Calculated properties

crystal & symmetry & system & functional & remark & energy relative to the Cmc21 phase [meV per atom] \\
\hline
niccolite (NiAs) & - & starting from the P63/mmc structure & SevenNet-l3i5 (machine-learned potential) & - & 0.000 \\
TaVO$_4$ & Cmmm, No. 65 & - & r²SCAN & doubtful: it includes the strain energy of another functional's geometry & -135.3 \\
α-SnO & P4/nmm & started as Cmce & MACE-MPA-0 (machine-learned potential) & doubtful: it includes the strain energy of another functional's geometry & -121.5 \\
Ge2N2O & Imm2 & - & r²SCAN & doubtful: it includes the strain energy of another functional's geometry & 25.66 \\
HBr & I4mm, No. 107 & - & r²SCAN+D3(BJ) & - & 33.42 \\